DFT results

(2×1)-reconstructed Si(100) carrying one H on every dimer atom, etch step (*Si)2(*SiH)SiH + H2O2(g) → (*Si)2(*SiH)Si(OH) + H2O(g) (H2O2 replacing H), 1.18 nm² cell by r²SCAN+rVV10 => change in zero-point energy from the separated reactants to the separated products 0.02 eV
ZrO2:B (6.25 cat%) in the monoclinic P21/c phase with compensating V_O on 1.56% of sites, stress-free, one quasi-random Zr30B2O63 cell by DFT-r2SCAN (remark: not checked against measurements) => ε∞ (mean) 4.68
the aqueous cleavage of the Si-N bond of Si(NHSiH3)(OH)2-NHSiH3 (a cluster model of silicon nitride) by HF2⁻, 3 further explicit waters, etchant at 1 mol/L, an alternative to the lowest path found, associative path by ωB97M-V/C-PCM//B3LYP-D4 (remark: this method missed its lab check; ωB97M-V's Si-N barriers are far below those from measured etch rates) => maximum Gibbs energy rise from the reactants or any minimum to a later transition state at 25 °C 57.6 kJ mol⁻¹
isolated neutral P–Y atom pair, lowest electronic state found, head-on collision, by centre-of-mass energy by scalar-relativistic Hartree-Fock (remark: not checked against measurements) => minimum interatomic separation R_min in a collision at 1 eV 1.979 Å, minimum interatomic separation R_min in a collision at 3 eV 1.846 Å, minimum interatomic separation R_min in a collision at 10 eV 1.608 Å, minimum interatomic separation R_min in a collision at 30 eV 1.343 Å, minimum interatomic separation R_min in a collision at 100 eV 1.048 Å, minimum interatomic separation R_min in a collision at 300 eV 0.774 Å
cyclo[C(CHCH3)CCHCHCH]* → cyclo[C(CHCH2)CCHCHCH]* + H* on Ru(10-15) by r²SCAN+rVV10//rev-vdW-DF2 (remark: the same calculation in rev-vdW-DF2 missed its lab check) => energy barrier for the surface reaction from the adsorbed initial state 0.33 eV
aqueous cleavage of the Si-Sb bond of SiH2(OH)-SbH2 (a cluster model of antimony-doped silicon) by OH⁻, 3 further explicit waters, etchant at 1 mol/L, associative path by PBE0-D3(BJ)/SMD//B3LYP-D4 (remark: this method missed its lab check; the change with temperature is unreliable) => log10 of the Eyring rate constant per bond (s⁻¹) at 80 °C and 1 M etchant 4.1
sinoite (disilicon dinitride oxide), vanadium replacing silicon by DFT-HSE06 (remark: this method missed its lab check) => maximum stable charge state 1 e
shorted capacitor of monoclinic (P21/c) HfO2 (001) between Si-ended CoSi2(001) electrodes, 8 cation planes thick, clamped to the polar phase's lattice, twofold axis a along the polar phase's long axis, fluorite-type CoSi2 strained to fit the film, abrupt single-domain model by PBEsol on r²SCAN+rVV10 geometries (remark: not checked against measurements; the electrode is strained by up to 5.6%) => abs(Ez) in the film 0.0 MV/cm
cobalt disilicide in #225, V_Si[0] defect by RPBE on r²SCAN geometries (remark: not checked against measurements) => formation energy relative to bulk Si 2.00 eV
amorphous GaZnO_x (Ga/Zn = 1/5), O atom (bonded to 5 Zn; 3.94 Å from the defect) at interstitial H (charge -1; as a hydroxyl; nearest metals Ga at 2.4 Å, Zn at 2.5 Å, Zn at 2.5 Å, Zn at 2.6 Å and Zn at 3.0 Å) by DFT-r2SCAN (remark: such values missed their lab check; a learned potential made the glass; it may ionize in a larger cell; metals trap two of the electrons, and in HSE06 such forms are almost never as stable as charge +1; includes a lasting rearrangement of the glass) => C_Q (e²qQ/h) of ¹⁷O 1.68 MHz, asymmetry ηQ of the quadrupole coupling tensor 0.67
bare wurtzite ZnO(10-10), surface O atom (bonded to 2 Zn, and to Hf of the adsorbate; 0.2 Å below the adsorbate-free surface's top heavy atom) beside the adsorbed product of the step Hf(NMe2)3* → Hf(NMe2)2* + NMe2* (earlier: Hf(NMe2)4 dissociates at its bond to NMe2), coverage 0.75 per nm² by PBEsol ΔSCF on r²SCAN+rVV10 geometries (remark: its lab check passed, but had no case like this; the product may have lower forms) => O 1s XPS peak position on a binding-energy scale zeroed at the adsorbate-free surface's vacuum level and calibrated with one measured line 535.85 eV, XPS chemical shift of O 1s from the substrate component 0.24 eV
rearranged bare monoclinic HfO2(001) after adsorption of 0.9 HF/nm², 1.05 nm² cell by r²SCAN+rVV10 (remark: from a provisional projection) => average ICOHP of the F-Hf bonds for added F coordinated to 1 Hf -6.30 eV, average covalent bond order ICOBI between F and Hf for newly added F bonded to 1 Hf 0.69
InGaZnO4 (amorphous, low density, 5.24 g/cm³), O atom (neighbours Ga at 1.82 Å (which has 4 O), In at 2.15 Å (6 O), In at 2.18 Å (5 O)), defect-free, quenched sample 4, 1 eV broadening, energy scale calibrated to ZnO's measured peak by r²SCAN with a full core hole (remark: such values missed their lab check; a learned potential made the glass) => photon energy at which the O K-edge absorption cross section first reaches 0.25 Mb 531.89 eV, centroid energy of the O K-edge absorption spectrum between 528 and 548 eV 538.57 eV, O K-edge XAS peak position (1st of 3 peaks) 533.8 eV, E_peak (O K-edge XAS, 2nd of 3 peaks) 536.9 eV, O K-edge XANES peak position (peak 3 of 3) 544.5 eV
GeBr2I + Br⁺ + 2e⁻ channel in the electron ionization of gas-phase GeBr3I by CCSD(T)//ωB97X-D3(BJ) (remark: not checked against measurements) => thermodynamic threshold (T = 0 K) 14.69 eV
gas-phase reaction MoOCl4 + C6H5OH → MoO(OC6H5)Cl3 + HCl, second reactant: a molecular model of a phenolic hydroxyl; surface modeled: an oxidised carbon mask, or a resist by ωB97X-D3(BJ) => H–Cl internuclear separation for the new bond in the second-listed product 1.28 Å, Mayer bond order between the newly bonded H and Cl atoms in the second product 0.99
half-Heusler NiMgSb in #216 by LAK (remark: not checked against measurements) => ρλ at constant λ 10.5 ×10⁻¹⁶ Ω m²
reaction NbH3(Cp)* → NbH2(Cp)* + H* on Si-terminated NbSi2(10-12) by rev-vdW-DF2 (remark: the surface itself rearranges) => Nb–H distance in the transition state, breaking bond 2.59 Å, imaginary frequency of the transition state (magnitude, rigid slab) 668 cm⁻¹, net adsorbate charge at the transition state from Bader analysis -0.48 e, zero-point energy correction to the forward activation energy -0.06 eV
amorphous InGaO_x (In/Ga = 1/2), O atom (bonded to 3 Ga at 1.86 to 1.91 Å), defect-free, quenched sample 2 by DFT-r2SCAN (remark: such values missed their lab check; a learned potential made the glass) => C_Q (e²qQ/h) of ¹⁷O 6.68 MHz, asymmetry ηQ of the quadrupole coupling tensor 0.19
the gas-phase dissociative ionization e⁻ + RhH(PF3)2 → RhH(PF3)⁺ + PF3 + 2 e⁻ by ωB97M-V//ωB97X-D3(BJ) (remark: not checked against measurements) => thermodynamic threshold (T = 0 K) 9.34 eV
gaseous VCp, name: (cyclopentadienyl)vanadium by ωB97M-V without VV10//ωB97X-D3(BJ) (remark: not checked against measurements) => average static electronic dipole polarizability 24.9 Å3
cadmium(II) telluride in #216, in tension along [110], other stresses relaxed by DFT-r2SCAN => transverse strain ε_[001] under an applied tensile strain of 26.2% -24.3 %, transverse strain ε_[001] under an applied tensile strain of 27.5% -25.9 %
gas-phase reaction Co(CH2CHCH2)(CO)3 → Co(CO)3 + CH2CHCH2 by optB88-vdW//PBE0-D3(BJ) (remark: not checked against measurements) => heat of reaction, ΔH, at 298 K 259.0 kJ mol⁻¹
GB diffusion of O in fcc Rh, Σ9 (114)[1-10] symmetric tilt boundary by DFT-r2SCAN (remark: this method missed its lab check) => barrier to interstitial diffusion of O along [1-10] 1.03 eV, barrier to interstitial diffusion of O along [22-1] 1.88 eV
Ti_Al at the NiAl(110)/α-quartz SiO2(0001) coincidence interface with O-terminated SiO2, one solute atom per 1.74 nm², matched at 15:8 surface cells, rotated by 30°, SiO2 strained by 2.9% and 0.8% by DFT-PBEsol (remark: the same calculation in r2SCAN missed its lab check; an idealized interface, with no sites tried inside the SiO2; the partner has distorted; the conductor would break within itself first; the fracture surfaces are metastable; the bare oxygen-rich face may have a lower form) => Rice-Wang change in work of separation per solute atom, solute on the NiAl fracture surface (negative if embrittling) 0.84 eV
amorphous In-Ga-Zn-O (In:Ga:Zn = 1:4:1), Ga atom (neighbours O at 1.81, 1.88, 1.90 and 1.95 Å; nearest metal Ga at 2.75 Å; 2.08 Å from the defect) at an O vacancy (charge +1; the missing O was bonded to 3 Ga; nearest metals Ga at 1.7 Å, Ga at 2.0 Å, Ga at 2.1 Å, Ga at 2.8 Å and Ga at 3.4 Å) by LAK on r²SCAN geometries (remark: a learned potential made the glass; this form is never the stable one in HSE06) => spin-up minus spin-down s-electron count in the atomic PAW sphere 0.003 electrons, l = 1 projected spin population in the atom's PAW augmentation sphere 0.002 electrons, d-orbital spin population in the atom's PAW sphere 0.005 electrons
cerium-doped ZrO2 in the polar Pca2_1 phase, Ce on 18.8% of cation sites, stress-free, one quasi-random Zr26Ce6O64 cell, uniform polarization reversal with the polar and spacer layers swapping roles by r²SCAN+rVV10 => V‡ per cation site 35.29 Å3, computed energy band gap (at the transition state) 2.45 eV
amorphous InGaO_x (In/Ga = 1/5), nearest metal to an H on metal at interstitial H (charge -1) by HSE06 ΔSCF on r²SCAN geometries (remark: not checked against measurements; a learned potential made the glass; some sites include a lasting rearrangement of the glass; most sites probably have a lower form) => 1-standard-deviation spread of the Ga 2p XPS chemical shift over the 8 sites at which that atom is gallium 0.12 eV
clean Cu(111), methanethiol adsorbed, 0.88 nm² cell by RPBE//r²SCAN+rVV10 (remark: not checked against measurements) => adsorption energy for molecular (undissociated) adsorption, negative if favorable -0.01 eV
short-circuited thin-film capacitor of (001)-oriented P4mm KNbO3 contacted by the SrO planes of two SrNbO3(001) electrodes, 17 cation planes thick, ending in NbO2, cubic perovskite SrNbO3 strained to fit the film, abrupt single-domain model by RPBE on r²SCAN+rVV10 geometries (remark: not checked against measurements; sensitive to the k-mesh; carriers spilled into the film in r2SCAN+rVV10, so barriers and fields reflect a pinned band edge, not the interface; rough, as the potential in the film isn't linear) => Ez in the film (+z along the out-of-plane polarization) 0.3 MV/cm
a Si dangling bond (backed by three Si) with N in place of the Si near the interface of HfO2 on Si(001), 0.6 Å into the Si from interface 1, the upper (001) face of Si against HfO2 by DFT-r2SCAN (remark: one site in one model; not checked against measurements) => passivation reaction energy (negative if exothermic) exchanging atoms with N2 molecules and Si (Fermi level at mid-gap of Si) -0.79 eV
gaseous EtCpH, name: 1-ethylcyclopentadiene by ωB97X-D3(BJ) => Hirshfeld partial charge on the CH3 unit 0.01 e, lowest net Hirshfeld charge on any CH2 fragment 0.02 e, highest Hirshfeld charge on any CH2 group 0.05 e, Hirshfeld charge on the C atom not bonded to H -0.02 e, lowest net Hirshfeld charge on any CH fragment -0.03 e, highest Hirshfeld charge on any CH group -0.02 e
nickel monosilicide in #62, free-standing 1.84 nm thick (010) film, 11 atomic layers, with 3.5 O atoms/nm² adsorbed in an ordered layer on the top face, 300 K, current along [001] by PBEsol on rescaled r²SCAN geometries (remark: not checked against measurements) => ballistic electrical conductance per unit width with a rigid -0.2 eV shift of the Fermi level 7.26 G₀/nm, ballistic electrical conductance per unit width with a rigid -0.1 eV shift of the Fermi level 8.06 G₀/nm, ballistic electrical conductance per unit width with a rigid +0.1 eV shift of the Fermi level 7.78 G₀/nm, ballistic electrical conductance per unit width with a rigid +0.2 eV shift of the Fermi level 7.61 G₀/nm